RuRh3Al4 (space group #123); MACE-MPA-0 (machine-learned potential); compression modulus: 203 GPa
NbIrAgAl (space group #216); HSE06; compression modulus: 204 GPa
HfZrH4 (space group #123); PBEsol; compression modulus: 149 GPa
BaSr3S4 (space group #123); LDA; compression modulus: 56 GPa
Rb2TiCl2Br4 (space group #12); PET-MAD-S 1.6+D3(BJ) (machine-learned potential); compression modulus: 18 GPa
YPdAs (space group #216); PET-MAD-S 1.6+D3(BJ) (machine-learned potential); compression modulus: 111 GPa
K6Ag2IBr3 (space group #5); HISS; compression modulus: 11 GPa
Ca3InO (space group Pm-3m); PBEsol; compression modulus: 53 GPa